First-principles data

[DFT-PBEsol] tetragonal ordered LaAg2In0.5Ga1.5 [P-4m2, #115], neutral missing gallium atom (4-fold site), 30 atoms per supercell, pure elements as reference: defect formation energy = 1.61 eV
[DFT-r2SCAN] hexagonal NbPdGe (niobium palladium germanide) [P-62m, #189], neutral germanium antisite on the palladium site, 27 atoms per supercell, pure elements as reference: defect formation energy = 1.51 eV
[vdW-DF2] trigonal ordered In0.625Ga0.375As [P3m1, #156], neutral arsenic antisite on the gallium site, 32 atoms per supercell, pure elements as reference (remark: doubtful: it includes the strain energy of another functional's geometry): defect formation energy = 1.77 eV
[DFT-r2SCAN] monoclinic Mo2WGe3Si3 [Cm, #8], neutral missing molybdenum atom (next to 6 Ge and 4 Si), 27 atoms per supercell, pure elements as reference: defect formation energy = 2.97 eV
[PET-OMat-S (machine-learned potential)] AuNi5Se8 [F-43m], neutral Se vacancy (next to 4 Ni), 28-atom cell, from the pure elements: defect formation energy = 1.65 eV
[r2SCAN+SOC] rhombohedral ordered W0.625Mo0.375 [R32, #155], neutral missing molybdenum atom, W-rich limit, 32-atom supercell (remark: doubtful: it includes the strain energy of another functional's geometry): defect formation energy = 4.04 eV
[DFT-r2SCAN] trigonal CoNiCuAl2 intermetallic [P3m1, #156], neutral missing copper atom, 30 atoms per supercell, pure elements as reference: defect formation energy = 1.86 eV
[DFT-PBEsol] orthorhombic RuPt4NiGe4 (ruthenium platinum nickel germanide) [Amm2, #38], neutral carbon interstitial defect, 30 atoms per supercell, pure elements as reference: defect formation energy = 1.62 eV
[DFT-PBEsol] Ti3W5 [C2/m], neutral W vacancy (next to 2 Ti and 6 W), 24-atom cell, W-rich: defect formation energy = 3.65 eV
[DFT-r2SCAN] tetragonal TiTaWRu intermetallic [P4mm, #99], neutral missing tantalum atom, 32 atoms per supercell, pure elements as reference: defect formation energy = 4.56 eV
[r2SCAN+D3(BJ)] trigonal ordered Ga0.5Al0.5P [P3m1, #156], neutral aluminum antisite on the gallium site (site 3 of 4), 48 atoms per supercell, pure elements as reference: defect formation energy = -0.41 eV
[PET-OMAD-S (machine-learned potential)] tetragonal Ba2IrPt3Ge4 (barium iridium platinum germanide) [P-4m2, #115], neutral missing platinum atom (4-fold site), 30 atoms per supercell, pure elements as reference: defect formation energy = 1.42 eV
[DFT-PBEsol] orthorhombic BaLaAuTe3 (barium lanthanum gold telluride) [Cmcm, #63], neutral lanthanum antisite on the gold site, 36 atoms per supercell, pure elements as reference: defect formation energy = 0.32 eV
[DFT-PBEsol] YCuAl [P-62m], neutral Cu vacancy (next to 6 Al and 3 Y), 27-atom cell, from the pure elements: defect formation energy = 1.49 eV
[MS0] orthorhombic W6PCl17 [Imm2, #44], neutral interstitial chlorine, 24 atoms per supercell, pure elements as reference (remark: doubtful: it includes the strain energy of another functional's geometry): defect formation energy = 1.89 eV
[DFT-r2SCAN] rhombohedral ordered Sc0.4In0.6N [R3m, #160], neutral missing scandium atom (site 2 of 2), 30 atoms per supercell, pure elements as reference: defect formation energy = 10.07 eV